{"compound": "rutile SnO2", "space_group": "P42/mnm", "system": "Fe on Sn's site, charge 0, spin 2, about D2h symmetry, nucleus: Sn with 6 O at 2.04 to 2.08 Å, 3.7 Å from the atom with the most spin, mean of 4 alike", "method": "DFT-HSE06", "remark": "the isotropic part lacks core polarization", "smallest-magnitude ¹¹⁹Sn A-tensor principal component [MHz]": -7.07, "intermediate-magnitude principal component of the tin-119 hyperfine interaction [MHz]": -7.50, "largest-magnitude principal value of the ¹¹⁹Sn hyperfine tensor [MHz]": -11.7}